Computed values

SiC (polytype 4H, P63mc) with 3.8×10²⁰ cm⁻³ of N impurities at 0.781% occupancy of the Si sublattice, periodic array of neutral dopants, site beside 4 C (quasi-cubic), at the undoped r2SCAN lattice, site symmetry m, no spin-orbit coupling
functional: DFT-r2SCAN
remark: not checked against measurements; another form is close in energy, and other methods may prefer it
theoretical mean position of the majority-spin N p level in the band gap with respect to the valence band top: 0.95 eV
theoretical onset of the majority-spin N p-derived gap state above the VBM: 0.83 eV
theoretical maximum energy of the majority-spin N p-derived gap states above the VBM: 1.02 eV
occupancy f of the majority-spin gap level with N p character: 100 %
fraction of the majority-spin N p in-gap state localized on N: 35 %